Calculated properties

α-AlF₃(011̄2) (CN = 5 site), ligand transfer F* + SiCl(CH3)3 → Cl* + SiF(CH3)3, which hands Cl to a top Al atom (originally bonded to 5 F), 1.92 nm^2 surface supercell
functional: r²SCAN+rVV10
remark: this method missed its lab check on barriers; a more strongly bound state lies off this path; the ligand ends on another atom
maximum energy climb along the path through desorption, from any state to a later one: 1.16 eV

H diffusion into the W(100) surface, H areal density 1.2 nm⁻², from the energetically preferred site in the top 2.15 Å to that 2.15–4.3 Å below the surface
functional: BEEF-vdW on rescaled rev-vdW-DF2 geometries
remark: the same calculation in rev-vdW-DF2 missed its lab check
overall barrier height excluding zero-point energy: 0.43 eV